| compound | symmetry | system | method | remark | result |
|---|---|---|---|---|---|
| tetragonal SnGa$_2$ZnN$_4$ | I-4 | temperature: 300 | Boltzmann equation in r²SCAN | - | mean lattice thermal conductivity in r2SCAN at 300 K 63.2 W/(m K); lattice thermal conductivity in its worst direction at 300 K by the Boltzmann equation in r2SCAN 62.88 W/(m K); ratio of the best direction's lattice thermal conductivity to the worst's at 300 K by the Boltzmann equation in r2SCAN 1.02; mean width of the phonons, as a share of their frequency, at 300 K by the Boltzmann equation in r2SCAN 0.32 %; share of the lattice thermal conductivity that is tunnelling between modes at 300 K by the Boltzmann equation in r2SCAN 0.13 % |
| rhombohedral ordered Zr$_{0.5}$Ti$_{0.5}$N | R-3m | - | r2SCAN | - | net moment 0.0 μB/atom |
| orthorhombic AuPt$_2$ZrHfYSb$_4$ | I2$_1$2$_1$2$_1$ | - | HSE06 | - | calculated band gap 0.8 eV |
| monoclinic Cd$_3$HgAs$_2$Br$_2$ | P2/m | - | r²SCAN+rVV10 | - | volume 29 Å³/atom |
| trigonal HfK$_2$Te$_2$Cl | P-3m1 | - | r²SCAN+rVV10 | - | calculated band gap 0.0 eV |
| monoclinic WSrO$_4$ | P2$_1$/c | (010) face | r2SCAN | - | ionization energy 7.6 eV |
| rhombohedral ordered Ge$_3$Sb$_{1.5}$As$_{0.5}$ | R3m | - | HSE06+D3 | - | volume 25 Å³/atom |
| RhBi2 | P-1 | - | linear response in r²SCAN | - | electron-phonon coupling λ 0.16 |
| Sc7SiS5 | Cmcm | - | r2SCAN | - | energy of formation -1.8 eV/atom |
| tetragonal ordered PtTe$_{0.5}$Se$_{0.5}$ | P4$_2$2$_1$2 | - | HSE06 | - | calculated least direct gap 0.98 eV; density 11.31 g/cm³ |
| tetragonal ZnCd$_2$Te$_3$ | P4$_2$/mmc | (112) face | r²SCAN+rVV10 | - | ionization energy 5.6 eV |
| chalcopyrite CuBSe$_2$ | I-42d | - | a fit to the RPA's screening (on r²SCAN's bands) | - | inverse range of the screening 1.32 Å⁻¹ |
| orthorhombic Fe$_2$AgSe$_3$ | Pnma | - | r²SCAN with the gap of HSE06, with independent particles | - | film's extinction coefficient k at 193 nm 1.04; film's refractive index n at 193 nm 2.13 |
| orthorhombic HfY$_2$O$_5$ | Cmcm | - | Boltzmann equation in r²SCAN | - | share of the lattice thermal conductivity that is tunnelling between modes at 300 K by the Boltzmann equation in r2SCAN 3.35 %; ratio of the best direction's lattice thermal conductivity to the worst's at 300 K by the Boltzmann equation in r2SCAN 1.60; lattice thermal conductivity in its worst direction at 300 K by the Boltzmann equation in r2SCAN 7.32 W/(m K); mean width of the phonons, as a share of their frequency, at 300 K by the Boltzmann equation in r2SCAN 1.69 %; mean lattice thermal conductivity at 300 K by the Boltzmann equation in r2SCAN 10.11 W/(m K) |
| trigonal Mg$_{10}$N | P-3m1 | - | r2SCAN | - | bulk modulus 44 GPa |
| La3Si6N11 | P4bm | - | PBEsol, quasi-harmonic to first order | - | thermal expansion along c at 300 K by PBEsol 1.8 10⁻⁶/K |
| monoclinic GaAsO$_4$ | P2$_1$/c | - | r2SCAN | - | mean linear thermal expansion at 300 K in the full quasi-harmonic approximation by r2SCAN 7.1 10⁻⁶/K; share of the positive part of the expansion at 300 K that modes with a negative Grüneisen parameter cancel, by r2SCAN 0.00 %; ratio of the lattice thermal conductivity to the linear expansion at 300 K in r2SCAN 3.36 MW/m |
| rhombohedral Al$_6$TeO$_{12}$ | R-3 | temperature: 300 | HSE06 | - | lattice thermal conductivity along c at 300 K by the Boltzmann equation in HSE06 23.30 W/(m K) |
| CaCdO2 | P4/mmm | (110) surface | r2SCAN | - | ionization energy 4.2 eV |
| tetragonal Na$_8$LiC$_3$N$_{15}$ | P4/mmm | - | r²SCAN, of the electrons alone, at long wavelengths | - | birefringence 0.009; refractive index 1.616 |
| tetragonal BeCd$_4$Te$_5$ | I-4 | (310) face | r²SCAN+rVV10 | - | surface energy 0.5 J/m2 |
| hexagonal NaGeBO$_3$ | P6$_3$ | - | HSE06 | - | net moment 0.0 μB/atom |
| delta′-Ti$_2$N | - | - | r²SCAN, for the best-conducting or the mean polarisation | above a zero of ε1 at 0.51 eV that is too damped to count | energy of the lowest plasmon for the best-conducting or the mean polarisation 14.97 eV |
| orthorhombic N$_2$O | Pnma | - | rev-vdW-DF2 | - | net moment 0.0 μB/atom |